Computed values

## EtSH adsorbed on amorphous SiO2 with 4.1 Si-CH3 per nm², molecular adsorption, coverage 0.69 nm⁻²
rev-vdW-DF2//r²SCAN+rVV10 results
remark: not checked against measurements; one small patch, and a learned potential made the glass
adsorption energy (negative if bound): -0.51 eV

## N2O on the Si(100)-(2×1):Cl surface, one Cl on every dimer atom, molecular adsorption, coverage 0.85 nm⁻²
rev-vdW-DF2//r²SCAN+rVV10 results
remark: not checked against measurements; at best metastable, as a reacted form is lower in r2SCAN+rVV10
adsorption energy (negative if bound): -0.12 eV

## HfCl4 adsorbed on hydroxylated α-Al2O3(1-102), with 4.1 terminal OH and 4.1 bridging OH per nm², molecular adsorption, coverage 0.82 nm⁻²
r²SCAN+rVV10 results
remark: not checked against measurements; a bond of the surface opens
adsorption energy (negative if bound): -3.41 eV

## H2O on fluorinated wurtzite ZnO(10-10) with 11.9 F/nm², molecular adsorption, coverage 0.75 nm⁻²
ωB97M-V//r²SCAN+rVV10 results
remark: not checked against measurements; the surface is metastable, as it has a lower form
adsorption energy (negative if bound): -0.75 eV

## SiMe3(OH) adsorbed on hydroxylated monoclinic HfO2(-111), with 2.3 terminal OH and 2.3 bridging OH per nm², molecular adsorption, coverage 0.76 nm⁻²
HSE06-D3//r²SCAN+rVV10 results
remark: not checked against measurements
adsorption energy (negative if bound): -1.66 eV

## acetylacetone (enol) adsorbed on bare AlN(10-10), coverage 1.08 per nm², intact
ωB97M-V//r²SCAN+rVV10 results
remark: not checked against measurements; at best metastable, as a reacted form is lower in r2SCAN+rVV10
adsorption energy (negative if bound): -3.58 eV

## clean c-TaN(100) substrate, distorted, after SO2 adsorption, molecular adsorption, coverage 0.65 nm⁻²
vdW-DF2 results
remark: the same calculation in r2SCAN+rVV10 missed its lab check; distant slab atoms move, so it may depend on the cell's size; the thin slab distorts; the surface is metastable, as it has a lower form
adsorption energy (negative if bound): -3.27 eV

## NHNH adsorbate on Mo(111)
RPBE//rev-vdW-DF2 results
remark: the same calculation in rev-vdW-DF2 missed its lab check
adsorption energy (negative if bound): -2.22 eV
formation energy (against NH3(g) and H2(g)): 1.03 eV

## HCHO on Ir(111) with 3.9 preadsorbed CH per nm², supercell area of 1.03 nm²
r²SCAN+rVV10//rev-vdW-DF2 results
remark: the same calculation in rev-vdW-DF2 missed its lab check on clean surfaces
adsorption energy (negative if bound): -1.08 eV

## DMATMS adsorbed on the bare Ru(0001) surface, molecular adsorption, coverage 0.99 nm⁻²
RPA@PBEsol//r²SCAN+rVV10 results
remark: not checked against measurements
adsorption energy (negative if bound): -0.88 eV

## HCOOH on the Ge(100)-(2×1):H surface, one H on every dimer atom, molecular adsorption, coverage 0.78 nm⁻²
ωB97M-V//r²SCAN+rVV10 results
remark: not checked against measurements
adsorption energy (negative if bound): -0.37 eV